Simulation summary

1. a-GaZnO (Ga:Zn = 2:1), H atom (of a hydroxyl; nearest O at 0.980 and 1.97 Å; its O has Ga at 1.88 Å (which has 4 O), Zn at 2.02 Å (4 O)) at interstitial H (charge +1; as a hydroxyl; nearest metals Ga at 2.4 Å, Zn at 2.4 Å, Ga at 2.6 Å, Ga at 3.1 Å and Ga at 3.3 Å): DFT (r2SCAN) (remark: such values missed their lab check, which had only other elements; a learned potential made the glass) ²H quadrupole coupling constant C_Q 0.249 MHz, EFG tensor asymmetry 0.04
2. amorphous In-Ga-Zn-O (In:Ga:Zn = 2:3:1), H atom (of a hydroxyl; nearest O at 0.984 and 1.78 Å; its O has Zn at 1.99 Å (which has 5 O), In at 2.12 Å (5 O)) at interstitial H (charge -1; as a hydroxyl; nearest metals Zn at 2.4 Å, Ga at 2.6 Å, In at 2.7 Å, In at 2.8 Å and Ga at 3.0 Å): HSE06 on r²SCAN geometries (remark: such values missed their lab check, which had only other elements; a learned potential made the glass; it may ionize in a larger cell; metals trap two of the electrons, and in HSE06 such forms are almost never as stable as charge +1) ²H quadrupole coupling constant C_Q 0.234 MHz, EFG tensor asymmetry 0.07
3. amorphous In-Ga oxide (In:Ga = 3:1), H atom (of a hydroxyl; nearest O at 0.988 and 1.94 Å; its O has Ga at 1.97 Å (which has 5 O), In at 2.13 Å (4 O), In at 2.60 Å (6 O)) at interstitial H (charge +1; as a hydroxyl; nearest metals Ga at 2.5 Å, In at 2.6 Å, In at 2.9 Å, In at 3.0 Å and In at 3.1 Å): LAK on r²SCAN geometries (remark: such values missed their lab check, which had only other elements; a learned potential made the glass) ²H quadrupole coupling constant C_Q 0.227 MHz, EFG tensor asymmetry 0.06
4. a-GaZnO (Ga:Zn = 5:1), H atom (of a hydroxyl; nearest O at 0.971 and 2.05 Å; its O has Ga at 1.91 Å (which has 5 O), Ga at 1.91 Å (6 O)) at interstitial H (charge +1; as a hydroxyl; nearest metals Ga at 2.3 Å, Ga at 2.4 Å, Ga at 2.7 Å, Ga at 2.9 Å and Ga at 3.1 Å): DFT (r2SCAN) (remark: such values missed their lab check, which had only other elements; a learned potential made the glass) ²H quadrupole coupling constant C_Q 0.272 MHz, EFG tensor asymmetry 0.10